Simulation summary

formula; system; method; remark; free-surface segregation energy (interstitial, bulk Ir reference, solute on the TiN fracture face, negative = binding) [eV]
B segregated to the coincidence interface between Ir(111) and TiN(001); one solute atom per 1.02 nm², matched at 16:11 surface cells, rotated by 4.3°, TiN strained by 3.6% and 0.3%; r2SCAN; "not checked against measurements; an idealized interface, with no sites tried inside the TiN"; 0.66